DFT results

| Compound | Space group | Method | Result |
|---|---|---|---|
| Cs2FeCuH6 | P-3m1 | r2SCAN meta-GGA | energy separation to the next valence band of the same spin 0.26 eV |
| K2HgAuCl6 | C2/m | r2SCAN+rVV10 | energy separation to the next valence band of the same spin 1.52 eV |
| Ba2Ni(OH)6 | P21/c | r2SCAN+U | energy separation to the next valence band of the same spin 0.36 eV |
| CsVMo2O8 | P-3m1 | r2SCAN+U | energy separation to the next valence band of the same spin 0.07 eV |
| AmVO4 | Fddd | r2SCAN meta-GGA | energy separation to the next valence band of the same spin 0.05 eV |
| V2O3 | P-1 | r2SCAN+U | energy separation to the next valence band of the same spin 0.07 eV |
| FeSbO2Cl | P1 | r2SCAN+U+rVV10 | energy separation to the next valence band of the same spin 0.21 eV |
| YCoH4 | Cmcm | r2SCAN meta-GGA | energy separation to the next valence band of the same spin 1.41 eV |
| Mn6O7F5 | P1 | r2SCAN+U | energy separation to the next valence band of the same spin 0.01 eV |
| Cs3LiIrO4 | C2/c | r2SCAN meta-GGA | energy separation to the next valence band of the same spin 0.38 eV |
| CuCoP2O7 | P1 | r2SCAN+U | energy separation to the next valence band of the same spin 0.04 eV |
| MnGa2Cl4 | Pbam | r2SCAN+U+rVV10 | energy separation to the next valence band of the same spin 0.08 eV |
| Ba3ZnRu2O9 | P-3m1 | r2SCAN meta-GGA | energy separation to the next valence band of the same spin 0.02 eV |
| PdRuCl6 | C2/m | r2SCAN+rVV10 | energy separation to the next valence band of the same spin 0.08 eV |
| Cu3Co3Te2O16 | P1 | r2SCAN+U | energy separation to the next valence band of the same spin 0.18 eV |
| Cd2PtPuO6 | C2/m | r2SCAN meta-GGA | energy separation to the next valence band of the same spin 0.04 eV |
| SrCuNpO5 | P-1 | r2SCAN meta-GGA | energy separation to the next valence band of the same spin 0.17 eV; energy offset to the valence-band maximum of the other spin channel 0.32 eV |
| CuFe2Ti3(PO4)6 | P1 | r2SCAN+U | energy separation to the next valence band of the same spin 0.83 eV; energy offset to the valence-band maximum of the other spin channel 0.28 eV |
| Mn(PF6)2 | P-1 | r2SCAN+U+rVV10 | energy separation to the next valence band of the same spin 0.03 eV |
| TiTa2O6 | P4_2/mnm | r2SCAN+U | energy separation to the next valence band of the same spin 0.00 eV |
| LiTl2Cr3F12 | C2 | r2SCAN+U | energy separation to the next valence band of the same spin 0.00 eV |
| A-site-ordered perovskite YCu3Fe4O12 | - | r2SCAN+U | energy separation to the next valence band of the same spin 0.00 eV |
| MgSc2MoO6 | P1 | r2SCAN+U | energy separation to the next valence band of the same spin 0.02 eV |
| LiAg3Np2S6 | C2/m | r2SCAN meta-GGA | energy separation to the next valence band of the same spin 0.01 eV |
| CrCmPoO6 | P-31c | r2SCAN meta-GGA | energy separation to the next valence band of the same spin 0.02 eV |
| PuTaN3 | Pnma | r2SCAN meta-GGA | energy separation to the next valence band of the same spin 0.07 eV |
| K3LiPtO4 | C2/c | r2SCAN meta-GGA | energy separation to the next valence band of the same spin 0.15 eV |
| KMnMo2O8 | P-1 | r2SCAN+U | energy separation to the next valence band of the same spin 0.96 eV |
| KCeUS4 | Imma | r2SCAN+rVV10 | energy separation to the next valence band of the same spin 0.40 eV; energy offset to the valence-band maximum of the other spin channel 0.02 eV |
| KNaCo2Br8 | P1 | r2SCAN+U+rVV10 | energy separation to the next valence band of the same spin 0.00 eV |
| Sr2Ru3O10 | P-1 | r2SCAN meta-GGA | energy separation to the next valence band of the same spin 0.17 eV |
| RaMnCl5 | Cc | r2SCAN+U+rVV10 | energy separation to the next valence band of the same spin 0.00 eV |